First-principles data

* c-Si, (Al_Si–Ga_Si) defect complex, charge -1, spin 1/2, about C3v symmetry, nucleus: Si with 4 Si at 2.35 to 2.36 Å, 6.09 Å from the atom with the most spin, mean of 3 alike: r2SCAN on HSE06 geometries (remark: the isotropic part lacks core polarization) A_iso(²⁹Si) -17.2 MHz, silicon-29 dipolar hyperfine coupling constant (A∥ − A_iso)/2 -3.53 MHz